Computed values

LaCoC (space group P4₂/mmc, no. 131), Sr substitutional on La (Sr_La), 1 out of 8
functional: DFT (PBEsol)
substitution energy: 1.3 eV

W₄Mo₅ (space group I4/mmm, no. 139), Re substitutional on W (Re_W), 1 out of 12
functional: hybrid DFT (HSE06)
substitution energy: 0.0 eV

ordered Mg₀.₇₅Zn₀.₂₅O (space group Imm2, no. 44), Ga substitutional on Zn (Ga_Zn), 1 out of 4
functional: r2SCAN-L
remark: doubtful: it includes the strain energy of another functional's geometry
substitution energy: 1.1 eV

MgCdTe2 (space group R3m), Ga substituting for Mg (site 1 of 2), 1 in 8
functional: DFT (r2SCAN)
substitution energy: 2.2 eV

potassium cadmium trichloride (space group Imma, no. 74), Zn substitutional on Cd (Zn_Cd), 1 out of 6
functional: DFT (LDA)
remark: doubtful: it includes the strain energy of another functional's geometry
substitution energy: -0.1 eV

BaTiAs2O8 (space group C2/m), Si substituting for As, 1 in 8
functional: DFT (r2SCAN)
remark: doubtful: two programs disagree under PBEsol
substitution energy: -2.5 eV

BaIr₂Ga₃ (space group Cmcm, no. 63), Al substitutional on Ga (Al_Ga) (6-fold site), 1 out of 12
functional: DFT (LDA)
remark: doubtful: it includes the strain energy of another functional's geometry
substitution energy: -0.5 eV

Cu3Au-type Pt₃Sn, Pd substitutional on Sn (Pd_Sn), 1 out of 8
functional: r2SCAN+rVV10
substitution energy: 1.9 eV

L12 trinickel silicide, Pd substitutional on Ni (Pd_Ni), 1 out of 24
functional: SOGGA
remark: doubtful: it includes the strain energy of another functional's geometry
substitution energy: 0.4 eV

ZrPtSi (space group P6₃mc, no. 186), Fe substitutional on Pt (Fe_Pt), 1 out of 12
functional: hybrid DFT (HSE06)
substitution energy: 2.7 eV

MoAl₄ (space group P1, no. 1), Cd substitutional on Al (Cd_Al) (site 2 of 7), 1 out of 24
functional: r2SCAN-L
remark: doubtful: it includes the strain energy of another functional's geometry
substitution energy: 1.6 eV

Al₄Zr₂C₅ (space group C2/m, no. 12), Co substitutional on Al (Co_Al) (site 2 of 2), 1 out of 12
functional: DFT (r2SCAN)
substitution energy: 2.3 eV

HfMoGa₆ (space group P4/mmm, no. 123), Ti substitutional on Hf (Ti_Hf), 1 out of 4
functional: hybrid DFT (HSE06)
substitution energy: 0.0 eV

MgPt₅Pd₂ (space group C2/m, no. 12), Ni substitutional on Pd (Ni_Pd), 1 out of 8
functional: SCAN+rVV10
remark: doubtful: it includes the strain energy of another functional's geometry
substitution energy: 0.2 eV

NpOSe (space group P4/nmm, no. 129), Sb substitutional on Se (Sb_Se), 1 out of 8
functional: hybrid DFT (HSE06)
remark: doubtful: it includes the strain energy of another functional's geometry
substitution energy: -1.3 eV

ordered InP₀.₅As₀.₅ (space group R3m, no. 160), C substitutional on P (C_P) (site 1 of 4), 1 out of 12
functional: PET-OMAD-S (machine-learned potential)
substitution energy: 3.1 eV

zinc-blende HgSe (space group F-43m), Re substituting for Hg, 1 in 16
functional: DFT (PBEsol)
remark: doubtful: it includes the strain energy of another functional's geometry
substitution energy: 3.0 eV

Zr₆AlC₄ (space group P2₁/m, no. 11), Pb substitutional on Al (Pb_Al), 1 out of 4
functional: r2SCAN+SOC
remark: doubtful: it includes the strain energy of another functional's geometry
substitution energy: 0.1 eV

Ca₃Ag₂Zn (space group P4/mmm, no. 123), Sc substitutional on Ca (Sc_Ca) (next to 4 Ag and 4 Zn), 1 out of 12
functional: DFT (r2SCAN)
substitution energy: -0.1 eV

ordered Mg₀.₅Zn₀.₅O (space group Cmmm, no. 65), N substitutional on O (N_O) (site 3 of 4), 1 out of 12
functional: AM05
remark: doubtful: it includes the strain energy of another functional's geometry
substitution energy: 4.6 eV

Sc₃MnS₆ (space group R3, no. 146), Hf substitutional on Sc (Hf_Sc) (site 1 of 3), 1 out of 9
functional: r2SCAN+rVV10
remark: doubtful: it includes the strain energy of another functional's geometry
substitution energy: -0.1 eV

TaW₃S₇Se (space group Pm, no. 6), P substitutional on S (P_S) (site 5 of 7), 1 out of 28
functional: rVV10
substitution energy: 1.9 eV

ordered AlAs₀.₈₇₅Sb₀.₁₂₅ (space group Pmm2, no. 25), Hg substitutional on Al (Hg_Al) (site 6 of 6), 1 out of 16
functional: DFT (r2SCAN)
substitution energy: 1.8 eV

YScInN₃ (space group P2/m, no. 10), O substitutional on N (O_N) (next to 3 In, 1 Sc and 2 Y), 1 out of 12
functional: DFT (r2SCAN)
substitution energy: -2.5 eV